First-principles data

MnAl in Pm-3m, Sb replacing Al (Sb_Al), on 1 of 16 sublattice sites by v2-sregTM → density of states within about 0.4 eV of the Fermi level 0.925 states/eV per atom, spin polarisation near the Fermi level -78.68 %, net spin moment of the cell 28.11 μB, largest spin moment on one atom 1.924 μB
Fe6CoPt in I4/mmm by r²SCAN → density of states within about 0.4 eV of the Fermi level 0.429 states/eV per atom, spin polarisation near the Fermi level -40.13 %, largest spin moment on one atom 2.937 μB
ordered Ta0.5Nb0.5W3 in Cmmm by HSEsol → density of states within about 0.4 eV of the Fermi level 0.334 states/eV per atom
TaNb2MoS8 in Cm, neutral Ta interstitial (Ta_i), supercell of 24 atoms by r²SCAN+rVV10+SOC (remark: doubtful: the cells may differ in a second way, such as a distortion that only some of them made, so their differences needn't come from the stated change) → density of states within about 0.4 eV of the Fermi level 0.393 states/eV per atom
GeSi3C3Sn in Pm by PBEsol+D3(BJ) → density of states within about 0.4 eV of the Fermi level 0.101 states/eV per atom
Sr8Sb5Te in I-4, Bi replacing Sb (Bi_Sb) (site 1 of 2), on 1 of 10 sublattice sites by GGA-PBEsol → density of states within about 0.4 eV of the Fermi level 0.533 states/eV per atom
Pd3Se2 in Cmcm, S replacing Se (S_Se) (8-fold site), on 1 of 12 sublattice sites by HSE → density of states within about 0.4 eV of the Fermi level 0.456 states/eV per atom
Mg3Zn8Ga in Cm by r²SCAN → density of states within about 0.4 eV of the Fermi level 0.264 states/eV per atom
CaNi4Al8 in C2/m, neutral Al vacancy (V_Al) (14-fold site), supercell of 26 atoms by HSE → density of states within about 0.4 eV of the Fermi level 0.280 states/eV per atom
Ge4SiC in I-4m2, Al replacing Ge (Al_Ge) (next to 2 C and 2 Ge), on 1 of 20 sublattice sites by LDA → density of states within about 0.4 eV of the Fermi level 0.125 states/eV per atom
IrIn2O6 in Pnnm, neutral O vacancy (V_O) (next to 1 Ir), supercell of 36 atoms by r²SCAN → density of states within about 0.4 eV of the Fermi level 0.517 states/eV per atom
Pt9Ag2Au4 in P-1 by r²SCAN → density of states within about 0.4 eV of the Fermi level 0.842 states/eV per atom
WPt6Zn in P4/mmm, neutral Pt antisite on the Zn site (Pt_Zn), supercell of 32 atoms by AM05 → density of states within about 0.4 eV of the Fermi level 0.684 states/eV per atom
ordered In0.75Al0.25As0.25Sb0.75 in P3m1, Sn replacing Al (Sn_Al), on 1 of 4 sublattice sites by GGA-PBEsol → density of states within about 0.4 eV of the Fermi level 0.113 states/eV per atom
cubic Laves phase NbCo2, Sb replacing Co (Sb_Co), 25% Sb-doped by LDA → density of states within about 0.4 eV of the Fermi level 1.339 states/eV per atom
D024 TiPd3, vanadium replacing Ti (site 2 of 2), on 1 of 12 sublattice sites by r²SCAN (remark: doubtful: the run may have ended in a false, metastable or unconverged electronic or spin state) → density of states within about 0.4 eV of the Fermi level 0.357 states/eV per atom, spin polarisation near the Fermi level 25.06 %, net spin moment of the cell 2.607 μB, largest spin moment on one atom 2.143 μB
ordered Hf3.5Ti0.5C3N in Cm, neutral N vacancy (V_N) (site 1 of 2), supercell of 32 atoms by rMS-RPBEl → density of states within about 0.4 eV of the Fermi level 0.176 states/eV per atom
SrLa5Au6 in C2/m, Ag replacing Au (Ag_Au) (next to 6 Au, 6 La and 2 Sr), on 1 of 18 sublattice sites by r²SCAN+rVV10 → density of states within about 0.4 eV of the Fermi level 0.759 states/eV per atom
TiV3C2AsP in Cm by HSE (remark: doubtful: the average over energy may be far from the value at the Fermi level itself, and can even change the other way) → density of states within about 0.4 eV of the Fermi level 0.287 states/eV per atom
La3Bi2Te in Immm, neutral H interstitial (H_i), supercell of 30 atoms by r²SCAN+SOC → density of states within about 0.4 eV of the Fermi level 0.379 states/eV per atom
CrFe4Rh in F-43m by HSE12s → density of states within about 0.4 eV of the Fermi level 0.608 states/eV per atom, spin polarisation near the Fermi level -54.50 %, largest spin moment on one atom 3.715 μB
Ni3S4 in I41/amd, Cr replacing Ni (Cr_Ni) (4-fold site), on 1 of 12 sublattice sites by r²SCAN → density of states within about 0.4 eV of the Fermi level 0.588 states/eV per atom
Y3Au5 in P-62m by OFR2 → density of states within about 0.4 eV of the Fermi level 0.604 states/eV per atom
ZrTi5C6 in C2/m by HISS → density of states within about 0.4 eV of the Fermi level 0.089 states/eV per atom
Ta7Mo in Pmmm, neutral Mo antisite on the Ta site (Mo_Ta) (site 4 of 5), supercell of 32 atoms by HSE → density of states within about 0.4 eV of the Fermi level 0.895 states/eV per atom
zeta phase FeZn13, Ga replacing Zn (Ga_Zn) (site 1 of 5), 3.85% Ga-doped by HSE → density of states within about 0.4 eV of the Fermi level 0.216 states/eV per atom
TiIrPt2 in P4/mmm, neutral Ti antisite on the Pt site (Ti_Pt), supercell of 32 atoms by r²SCAN-L → density of states within about 0.4 eV of the Fermi level 0.544 states/eV per atom
Co2AlSi2 in P-3m1, Be replacing Si (Be_Si), 25% Be-doped by vdW-DF3-opt2 → density of states within about 0.4 eV of the Fermi level 0.596 states/eV per atom
La2Pt3Sn in P63/mmc by r²SCAN+SOC → density of states within about 0.4 eV of the Fermi level 0.655 states/eV per atom
V3Cr5 in Cmmm, Mn replacing vanadium (Mn_V) (site 1 of 2), on 1 of 12 sublattice sites by TM → density of states within about 0.4 eV of the Fermi level 0.706 states/eV per atom
A15 Ta3Sn by r²SCAN+rVV10 → density of states within about 0.4 eV of the Fermi level 0.925 states/eV per atom
HfTi5C3 in C2/m, neutral Hf vacancy (V_Hf), supercell of 36 atoms by r²SCAN → density of states within about 0.4 eV of the Fermi level 0.676 states/eV per atom